Calculated properties

| formula | case | functional | lowest Wiberg bond order from Mo to the ligand's O | highest Wiberg bond order from Mo to the ligand's O | lowest Wiberg bond order from Mo to oxo | highest Wiberg bond order from Mo to oxo | Wiberg bond order from Mo to water |
|---|---|---|---|---|---|---|---|
| [MoO3(H3SiO4)2(H2O)]²⁻ dissolved in water | distorted octahedral, singlet, ligand bound by 2 O, protonated at O ×6; ligand, in any protonation state: silicate | ωB97M-V/SMD//B3LYP-D4 with no outer waters | 0.27 | 0.41 | 1.38 | 1.52 | 0.15 |